Calculated properties

crystal & space group & system & functional & result \\
\hline
(112) intermetallic TaNi₅Be₂ surface & P4/nmm & no spin & r2SCAN meta-GGA & work function 4.55 eV \\
Li₂Ni₃₁O₃₂ (lithium nickel oxide) & P3̄m1 & - & r2SCAN+U & formation energy -1.27 eV per atom \\
Nd₃Sc₂Ga₃O₁₂ (neodymium scandium gallium oxide) & Ia3̄d & - & r2SCAN meta-GGA & binding energy of a hydrogen-like donor 43.99 meV; orbital radius of a hydrogen-like donor 11.6 Å; static permittivity that screens a point charge 14.0 \\
Ac₆PdI₁₀ (actinium palladium iodide) & P1̄ & (001) surface & r2SCAN meta-GGA & adsorption energy of whole H2 in r2SCAN -0.05 eV \\